Calculated properties

Formula	System	Theory	Normal stress at 15% strain [GPa]	Normal stress at 18% strain [GPa]
fcc Cu bicrystal with substitutional P at its Σ5 (210)[001] symmetric tilt boundary	30-site bicrystal, 3.6 Å wide at its narrowest, GBs every 12 Å, one P atom per 0.14 nm² of GB, strained along the GB normal at 0 K with lateral lattice constants fixed, ε = 0 at the pristine bicrystal length, positive = tensile	RPBE	9.1	10.1